HSE06 hybrid DFT predicts that a Si vacancy near the interface of SiO2 on the polar faces of 4H-SiC (model 3) (3.2 Å into the 4H-SiC from interface 1, the Si face, (0001), of 4H-SiC against SiO2, at a site bonded to 4 C) (remark: one site in one model; the defect moves or rebonds away from this site; a broken-symmetry spin state; this method missed its lab check) has a vertical transition level for charge +1 to 0 above the VBM of 4H-SiC of 2.31 eV, a Franck-Condon relaxation energy in charge state 0 after the vertical transition from +1 of 0.52 eV, a vertical transition level for charge 0 to +1 above the VBM of 4H-SiC of 1.33 eV, a Franck-Condon relaxation energy in charge state +1 after the vertical transition from 0 of 0.47 eV and a ΔQ (+1/0) of 2.3 amu^½ Å.